First-principles data

1. RuAl2 (space group I4/mmm), point defect Mg_Ru, 1/9 substitution: WC (remark: doubtful: it includes the strain energy of another functional's geometry) substitutional energy 2.62 eV
2. CaPdBi (space group Pnma), (100)-oriented surface, 7.4 Å slab: r2SCAN+SOC (remark: doubtful: it includes the strain energy of another functional's geometry) γ_surf 0.86 J m-2
3. GaAl3As2Sb2 (space group P-4m2), neutral point defect v_Ga, 32 atoms per supercell: DFT (r2SCAN) average displacement of first-nearest-neighbor atoms away from the defect site -0.304 Å, greatest distance moved by any host atom 0.309 Å
4. TiMn2Cd (space group P4/mmm): DFT (PBEsol) (remark: doubtful) mean atomic volume 14.4 Å³/atom